Crystal, Symmetry, Case, Method, Remark, Work function [eV]
TiNbCN(001) slab, "C2/m, no. 12", slab thickness = 15.5 Å, DFT (r2SCAN), -, 3.05
IrNiSe4, "C2/m, no. 12", "sheet, 3 layers thick", r2SCAN+D3(BJ), -, 5.53
Co3Cu2(10-11) slab, "R-3m, no. 166", slab thickness = 4.3 Å, DFT (PBEsol), -, 4.62
TiTaW2(010) slab, "Imm2, no. 44", slab thickness = 6.8 Å, DFT (PBEsol), -, 4.81
Sr2Ga2Ge(001) slab, "C2/m, no. 12", slab thickness = 10.5 Å, hybrid DFT (HSE06), -, 2.69
PdZrWSe6, -, sheet, hybrid DFT (HSE06), doubtful, 5.75
FeCoPt(11-20) slab, "P-6m2, no. 187", slab thickness = 6.1 Å, DFT (r2SCAN), -, 4.89
FeSb2(001) slab, "Pnnm, no. 58", slab thickness = 4.7 Å, DFT (r2SCAN), -, 4.12
NaPoSe2(101) slab, "I4_1/amd, no. 141", slab thickness = 10.7 Å, r2SCAN+D3(BJ)+SOC, doubtful, 4.07
YPd2Au8, -, "(100) film, slab thickness of about 7 Å, surface indexed in the ordered cell", DFT (PBEsol), -, 4.88
La2Au4Ag3(001) slab, "Fmmm, no. 69", slab thickness = 7.2 Å, DFT (r2SCAN), doubtful, 3.70
Co3PdNi6(010) slab, "P2_1/m, no. 11", slab thickness = 5.2 Å, hybrid DFT (HSE06), -, 4.53
FePd6Au5(010) slab, "Cmmm, no. 65", slab thickness = 6.0 Å, DFT (PBEsol), -, 5.29
InAl8(001) slab, "I4/mmm, no. 139", slab thickness = 4.0 Å, DFT (r2SCAN), -, 4.47
SrHfIr2Al(100) slab, "I-4m2, no. 119", slab thickness = 8.5 Å, DFT (r2SCAN), -, 3.49
Ta3Pt4(110) slab, "I4/mmm, no. 139", slab thickness = 7.1 Å, hybrid DFT (HSE06), -, 4.83
Cu2Sb3(11-20) slab, "R-3c, no. 167", slab thickness = 14.0 Å, hybrid DFT (HSE06), -, 4.63
LaY4Al2, R-3m, "(11-20) surface, 8.0 Å film", hybrid DFT (HSE06), -, 3.43
V4ZnC2S(11-20) slab, "P-6m2, no. 187", slab thickness = 6.0 Å, r2SCAN+D3(BJ)-ATM, -, 4.06
WIr2Al, -, "(110) film, about 10 Å thick", DFT (r2SCAN), -, 4.82
IrB, -, "(11-20) film, around 14 angstroms thick, outermost iridium swapped out for nickel", vdW-DF2, -, 5.46
ScNi2B2C, I4/mmm, "(100) surface, 6.7 Å film", vdW-DF3-opt2, -, 4.64
BaRh2GaAs(100) slab, "I4mm, no. 107", slab thickness = 8.4 Å, BLYP, -, 3.46
Zr6MoAg, C2/m, "(100) surface, 9.3 Å film", hybrid DFT (HSE06), -, 3.83
Sc3Ag2Ga4(110) slab, "C2/m, no. 12", slab thickness = 11.8 Å, DFT (PBEsol), -, 3.75
VPd3, -, "(111) film, around 11 angstroms thick, outermost palladium swapped out for nickel", DFT (r2SCAN), doubtful: the cell isn't fully relaxed, 4.48
Ta3W2Mo2(100) slab, "P-1, no. 2", slab thickness = 8.1 Å, TM, -, 4.07
NaAlSi(100) slab, "P4/nmm, no. 129", slab thickness = 6.2 Å, r2SCAN+D3(BJ), -, 3.88
Sr3Zn2Sn2, Immm, "(010) surface, 12.0 Å film", DFT (PBEsol), -, 3.38
SrMgAgAl2, Imm2, "(010) surface, 6.8 Å film", DFT (r2SCAN), -, 3.53
Ti8N3O2(110) slab, "C2/m, no. 12", slab thickness = 15.1 Å, DFT (r2SCAN), -, 3.57
ScTi2Zn6(10-10) slab, "P6/mmm, no. 191", slab thickness = 19.1 Å, hybrid DFT (HSE06), -, 4.60